Simulation summary

Task: estimate the LDA result for B1 PbS (-1% (001) biaxial strain).
Answer: minimum optical phonon frequency ω_min at the Γ point (imaginary modes negative) 56.75 cm⁻¹

Task: estimate the PBE result for Ta2NbSi6 [C222] (+2.4% (001) biaxial strain).
Answer: volume per atom 15.3 A^3/atom

Q: What does PET-OMat-S+D3(BJ) (machine-learned potential) give for Sn3Ge3N8 [Imm2]?
A: The Voigt–Reuss–Hill shear modulus is 117.9 GPa, the aggregate Young's modulus Y (VRH) is 292.1 GPa, the Voigt-Reuss-Hill Poisson ratio ν_VRH is 0.239, the empirically predicted hardness HV is 17.80 GPa, the longitudinal sound velocity vl (polycrystalline) is 7.031 km s⁻¹ and the polycrystalline shear wave velocity is 4.119 km s⁻¹.

Task: estimate the r2SCAN+D3(BJ) result for Bi3SbSTe5 [P1].
Answer: electron effective mass m* 0.16 m0